Computed values

At the HSE06 level, ytterbium oxide hydroxide (YbO(OH)) (Pnma) shows a calculated VBM–CBM gap of 5.06 eV.

At the HSE06 level, C12H13CuN3O8 (P-1) shows a calculated VBM–CBM gap of 3.65 eV.